{"compound": "single H atom trapped in an O vacancy in low-density amorphous InGaZnO4 (5.24 g cm⁻³)", "system": "mean over sites", "method": "HISS", "remark": "a learned potential made the glass; not checked against measurements", "minimum one-step migration barrier of H from a metal cation to a lattice oxygen, giving OH, in the +1 charge state [eV]": 1.59, "minimum one-step diffusion barrier for H hopping between metal neighbors in the +1 charge state [eV]": 1.42}